Computed values

r2SCAN+rVV10//rev-vdW-DF2 predicts that CH$_{3}$C(CH$_{3}$)NCCH$_{2}$_ads → CH$_{3}$C(CH$_{2}$)NCCH$_{2}$_ads + H_ads on silicon-terminated CoSi$_{2}$(111) (remark: the same calculation in rev-vdW-DF2 missed its lab check) has an E$_{TS}$ − E$_{IS}$, with the adsorbed reactant as initial state of 0.79 eV.
rev-vdW-DF2 gives CH$_{3}$O(ads) → CH$_{3}$(ads) + O(ads) on the Ru(10$\bar{1}$1) surface (remark: this method missed its lab check) an E$_{TS}$ − E$_{IS}$, with the adsorbed reactant as initial state of 1.29 eV.
r2SCAN+rVV10//rev-vdW-DF2 gives the reaction SiCl3I* → SiCl2I* + Cl* on Ni/Si-terminated NiSi(111) (remark: the same calculation in rev-vdW-DF2 missed its lab check) an E$_{TS}$ − E$_{IS}$, with the adsorbed reactant as initial state of 0.88 eV and a TS energy vs. gas-phase reactant of 0.27 eV.
optB88-vdW//rev-vdW-DF2 gives the reaction C2H4* → 2 CH2* on Si-terminated hexagonal MoSi2(10-11) (remark: the same calculation in rev-vdW-DF2 missed its lab check; a much lower path may exist) an E$_{TS}$ − E$_{IS}$, with the adsorbed reactant as initial state of 1.53 eV and a TS energy vs. gas-phase reactant of 0.14 eV.
optB88-vdW//rev-vdW-DF2 gives the reaction Mo(CH2CHCH2)(CO)2* → Mo(CO)2* + CH2CHCH2* on Mo(321) (remark: the same calculation in rev-vdW-DF2 missed its lab check; the barrier may be far too high, as the path may not begin at the reactant's lowest pose; DFT didn't follow the whole path) an E$_{TS}$ − E$_{IS}$, with the adsorbed reactant as initial state of 0.94 eV.
RPBE//rev-vdW-DF2 gives the CHCHCHCHC* → CHCHCH* + CHC* step on the Si-terminated PtSi(011) surface, indexed with b < a < c (remark: the surface itself rearranges) an E$_{TS}$ − E$_{IS}$, with the adsorbed reactant as initial state of 1.76 eV.
optB88-vdW//rev-vdW-DF2 predicts that the surface reaction Mo(HI)N(ads) → MoN(ads) + HI(ads) on Mo/N-terminated β-Mo$_{2}$N(001) (remark: the same calculation in rev-vdW-DF2 missed its lab check) has an E$_{TS}$ − E$_{IS}$, with the adsorbed reactant as initial state of 0.34 eV.
r2SCAN+rVV10//rev-vdW-DF2 predicts that CHCOH(ads) → CCOH(ads) + H(ads) on the Ir(211) surface (remark: the same calculation in rev-vdW-DF2 missed its lab check) has an E$_{TS}$ − E$_{IS}$, with the adsorbed reactant as initial state of 0.66 eV and a TS energy vs. gas-phase reactant of -3.89 eV.
RPBE//rev-vdW-DF2 gives the reaction Ir(PF3)* → Ir* + PF3* on Si-terminated IrSi(011) (axes b < a < c) an E$_{TS}$ − E$_{IS}$, with the adsorbed reactant as initial state of 2.06 eV.
RPBE//rev-vdW-DF2 predicts that the reaction RhF3* → RhF2* + F* on Al/Rh-terminated RhAl(110) has an E$_{TS}$ − E$_{IS}$, with the adsorbed reactant as initial state of 0.59 eV.
RPBE//rev-vdW-DF2 gives the reaction Ti(NH)Br3* → Ti(HBr)NBr2* on N/Ti-terminated TiN(100) (remark: the top lies below the separated reactants or products) an E$_{TS}$ − E$_{IS}$, with the adsorbed reactant as initial state of 2.16 eV.
optB88-vdW//rev-vdW-DF2 gives CO$_{2}$(ads) → CO(ads) + O(ads) on the Rh(111) surface (remark: the same calculation in rev-vdW-DF2 missed its lab check) an E$_{TS}$ − E$_{IS}$, with the adsorbed reactant as initial state of 0.53 eV and a TS energy vs. gas-phase reactant of 0.30 eV.
RPBE//rev-vdW-DF2 predicts that CH$_{2}$N(ads) → HCN(ads) + H(ads) on Si-terminated RhSi(011) (MnP type, axes b < a < c) has an E$_{TS}$ − E$_{IS}$, with the adsorbed reactant as initial state of 1.13 eV.
RPBE//rev-vdW-DF2 predicts that the elementary step CCC* → C2* + C* on TaSi$_{2}$(10$\bar{1}$2) with Si termination (remark: the surface itself rearranges) has an E$_{TS}$ − E$_{IS}$, with the adsorbed reactant as initial state of 1.95 eV.
RPBE//rev-vdW-DF2 predicts that CH$_{3}$NH$_{2}$(ads) → CH$_{3}$NH(ads) + H(ads) on TiSi(210) (Si termination, b < c < a setting) has an E$_{TS}$ − E$_{IS}$, with the adsorbed reactant as initial state of 1.29 eV and a TS energy vs. gas-phase reactant of 0.50 eV.
r2SCAN+rVV10//rev-vdW-DF2 predicts that the reaction C2H4* → 2 CH2* on Al-terminated θ-CuAl2(001) (remark: the same calculation in rev-vdW-DF2 missed its lab check; the surface itself rearranges) has an E$_{TS}$ − E$_{IS}$, with the adsorbed reactant as initial state of 1.89 eV and a TS energy vs. gas-phase reactant of 0.45 eV.
RPBE//rev-vdW-DF2 gives the reaction Al(CH3)2(Cp)* → Al(CH3)2* + (Cp)* on Al-terminated γ-TiAl(110) (remark: only an estimate, as no saddle converged; further bonds break past the saddle; the reactant is unbound in this method, so this means little) an E$_{TS}$ − E$_{IS}$, with the adsorbed reactant as initial state of 0.38 eV.
RPBE//rev-vdW-DF2 predicts that MoCl* → Mo* + Cl* on Si-terminated Mo$_{3}$Si(110) has an E$_{TS}$ − E$_{IS}$, with the adsorbed reactant as initial state of 1.15 eV.
rev-vdW-DF2 predicts that the reaction cyclo[CH2CH2CHCHCH]* → CpH* + H* on Al/Ir-terminated IrAl(110) (remark: this method missed its lab check) has an E$_{TS}$ − E$_{IS}$, with the adsorbed reactant as initial state of 0.70 eV.
rev-vdW-DF2 predicts that the reaction C2* → 2 C* on Si-terminated C49-TiSi2(021) (axes a < c < b) (remark: this method missed its lab check) has an E$_{TS}$ − E$_{IS}$, with the adsorbed reactant as initial state of 0.88 eV.
RPBE//rev-vdW-DF2 predicts that the reaction SiI* → I* + Si* on Si-terminated NiSi2(111) (remark: the saddle is mainly another motion than the bond's breaking) has an E$_{TS}$ − E$_{IS}$, with the adsorbed reactant as initial state of 0.38 eV.
RPBE//rev-vdW-DF2 predicts that the reaction Co(iPr-amd)2* → Co(CH3CH(CH3)NC(CH3)NC(CH3)CH3)(iPr-amd)* + H* on Co/Si-terminated CoSi(100) (iPr-amd: N,N'-diisopropylacetamidinate) (remark: close to its periodic image, so may depend on the cell's size; may be bound too weakly, as this method favours another spin) has an E$_{TS}$ − E$_{IS}$, with the adsorbed reactant as initial state of 0.84 eV.
r2SCAN+rVV10//rev-vdW-DF2 predicts that scission of surface-bound CH$_{3}$N(C)CH$_{3}$ into surface-bound N(CH$_{3}$)$_{2}$ and a carbon adatom on the Al/Ni termination of NiAl(110) (remark: the same calculation in rev-vdW-DF2 missed its lab check) has an E$_{TS}$ − E$_{IS}$, with the adsorbed reactant as initial state of 1.01 eV.
rev-vdW-DF2 predicts that the splitting of adsorbed Ta(NH$_{2}$)F$_{3}$ into adsorbed Ta(NH$_{2}$)F$_{2}$ and one fluorine adatom on the nitrogen-terminated (10$\bar{1}$1) plane of epsilon-phase TaN (remark: this method missed its lab check) has an E$_{TS}$ − E$_{IS}$, with the adsorbed reactant as initial state of 0.63 eV.
optB88-vdW//rev-vdW-DF2 gives the reaction SiN(CH3)2* → N(CH3)2* + Si* on Si-terminated HfSi(210) (axes b < c < a) (remark: the same calculation in rev-vdW-DF2 missed its lab check) an E$_{TS}$ − E$_{IS}$, with the adsorbed reactant as initial state of 0.83 eV.
RPBE//rev-vdW-DF2 predicts that HCl* → Cl* + H* on Al/Sc-terminated Al$_{3}$Sc(111) (remark: the path may rise further; probably too high; only an estimate, as no saddle converged) has an E$_{TS}$ − E$_{IS}$, with the adsorbed reactant as initial state of 0.00 eV and a TS energy vs. gas-phase reactant of -0.02 eV.
rev-vdW-DF2 predicts that the reaction Co(Me-amd)* → Co* + Me-amd* on Al/Co-terminated CoAl(110) (Me-amd: N,N'-dimethylacetamidinate) (remark: this method missed its lab check; the program warned about an electronic state) has an E$_{TS}$ − E$_{IS}$, with the adsorbed reactant as initial state of 0.22 eV.
r2SCAN+rVV10//rev-vdW-DF2 predicts that the reaction SiI2N(C(CH3)(NCH3))(CH3)* → SiIN(C(CH3)(NCH3))(CH3)* + I* on Sc/Si-terminated ScSi(010) (axes c < a < b) (remark: the same calculation in rev-vdW-DF2 missed its lab check; the program warned about an electronic state; the saddle is mainly another motion than the bond's breaking) has an E$_{TS}$ − E$_{IS}$, with the adsorbed reactant as initial state of 0.09 eV.